Simulation summary

| Crystal | Case | Functional | Remark | Mean effective coordination number of Si | Mean bond length of Si [Å] | Mean Bader charge of Si [e] | Mean change in the bond vectors far from the dopants [Å] |
|---|---|---|---|---|---|---|---|
| a free-standing (111) film of 6 cation layers cut from polar orthorhombic (Pca21) ZrO2 | polar axis c, with 1 × (OH⁻ added on the positive face and H⁺ added on the negative face), doped with 1 Si for Zr per 46 Å² cell, dopants in the outermost cation layer at the polarization's negative face | r2SCAN+rVV10 | not checked against measurements; includes a lasting rearrangement of the host | 4.0 | 1.641 | 3.20 | 0.01 |